DFT results

r2SCAN on HSE06 geometries run on diamond cubic silicon, rhodium interstitial, spin-1/2 center with charge 0 and roughly C_2v symmetry (remark: sensitive to the k-mesh) finished: integrated spin density summed over all Rh sites = 0.39 electrons, integrated spin density summed over all Si sites = 0.61 electrons